Ca4Mg12ZrAl12 (I-43m, No. 217) by r2SCAN meta-GGA => magnetization M 0.00 μB per atom